Calculated properties

According to r²SCAN, Ga3VTi4 (space group I4/mmm) has a net moment of 0.00 μB/atom.